{"compound": "Al₂Co", "space_group": "Fm3̄m, no. 225", "method": "DFT-PBEsol", "second-order elastic constant C44 [GPa]": 48.56, "Voigt-Reuss-Hill Poisson ratio ν_VRH": 0.318, "longitudinal wave velocity of the polycrystalline aggregate [km s⁻¹]": 6.789, "polycrystalline transverse sound velocity [km s⁻¹]": 3.511, "θ_D from elastic constants [K]": 476.9}
{"compound": "Rh4NiSi2", "space_group": "R-3m", "method": "MACE-MPA-0 (machine-learned potential)", "second-order elastic constant C44 [GPa]": 97.75, "Voigt-Reuss-Hill Poisson ratio ν_VRH": 0.338, "longitudinal wave velocity of the polycrystalline aggregate [km s⁻¹]": 5.962, "polycrystalline transverse sound velocity [km s⁻¹]": 2.948, "θ_D from elastic constants [K]": 413.5}
{"compound": "AlGaLi₄Pd₂", "space_group": "P6̄m2, no. 187", "method": "PET-OMat-S (machine-learned potential)", "second-order elastic constant C44 [GPa]": 10.32, "Voigt-Reuss-Hill Poisson ratio ν_VRH": 0.363, "longitudinal wave velocity of the polycrystalline aggregate [km s⁻¹]": 3.964, "polycrystalline transverse sound velocity [km s⁻¹]": 1.836, "θ_D from elastic constants [K]": 243.0}
{"compound": "C₅HfNb₂Si₂", "space_group": "P3m1, no. 156", "method": "PET-OMat-S (machine-learned potential)", "second-order elastic constant C44 [GPa]": 31.53, "Voigt-Reuss-Hill Poisson ratio ν_VRH": 0.355, "longitudinal wave velocity of the polycrystalline aggregate [km s⁻¹]": 6.444, "polycrystalline transverse sound velocity [km s⁻¹]": 3.053, "θ_D from elastic constants [K]": 432.5}
{"compound": "Fe₄Mn₄Pd", "space_group": "I4/mmm, no. 139", "method": "SevenNet-l3i5 (machine-learned potential)", "second-order elastic constant C44 [GPa]": 120.2, "Voigt-Reuss-Hill Poisson ratio ν_VRH": 0.297, "longitudinal wave velocity of the polycrystalline aggregate [km s⁻¹]": 6.323, "polycrystalline transverse sound velocity [km s⁻¹]": 3.400, "θ_D from elastic constants [K]": 504.4}
{"compound": "half-Heusler ZrPdPb", "space_group": "F-43m", "method": "DFT-r2SCAN", "second-order elastic constant C44 [GPa]": 58.53, "Voigt-Reuss-Hill Poisson ratio ν_VRH": 0.307, "longitudinal wave velocity of the polycrystalline aggregate [km s⁻¹]": 4.331, "polycrystalline transverse sound velocity [km s⁻¹]": 2.284, "θ_D from elastic constants [K]": 270.3}
{"compound": "Al₃As₄In₃Sb₂", "space_group": "P3m1, no. 156", "method": "MACE-MPA-0 (machine-learned potential)", "second-order elastic constant C44 [GPa]": 19.95, "Voigt-Reuss-Hill Poisson ratio ν_VRH": 0.312, "H_V (empirical estimate) [GPa]": 3.484, "longitudinal wave velocity of the polycrystalline aggregate [km s⁻¹]": 4.243, "polycrystalline transverse sound velocity [km s⁻¹]": 2.217, "θ_D from elastic constants [K]": 241.6}
{"compound": "Ge₆SSe₆Sn", "space_group": "R3m, no. 160", "method": "SevenNet-0 (machine-learned potential)", "second-order elastic constant C44 [GPa]": 3.55, "Voigt-Reuss-Hill Poisson ratio ν_VRH": 0.400, "longitudinal wave velocity of the polycrystalline aggregate [km s⁻¹]": 2.632, "polycrystalline transverse sound velocity [km s⁻¹]": 1.073, "θ_D from elastic constants [K]": 123.2}